First-principles data

Ce5Si3 [I4/mcm, tetragonal] was studied in DFT-PBEsol, where its mean density of states in a window of roughly ±0.4 eV centred on EF equals 3.272 states/eV per atom, its near-EF spin polarization equals 34.97 % and its largest on-site spin moment equals 0.571 Bohr magnetons.
Neutral interstitial vanadium in VMo3Te8 [Pmm2, orthorhombic] (24-atom cell) was studied in rVV10, where its mean density of states in a window of roughly ±0.4 eV centred on EF equals 0.345 states/eV per atom, its near-EF spin polarization equals -13.66 %, its total spin magnetic moment of the cell equals 0.791 Bohr magnetons and its largest on-site spin moment equals 0.508 Bohr magnetons.
Within DFT-r2SCAN, Ba2PdZn4Ge3 [C222] is found to have a mean density of states in a window of roughly ±0.4 eV centred on EF of 0.256 states/eV per atom.
Within DFT-r2SCAN, a neutral Cu vacancy in Sc4Pt2AgCu [R-3m] (32-atom cell) is found to have a mean density of states in a window of roughly ±0.4 eV centred on EF of 0.649 states/eV per atom.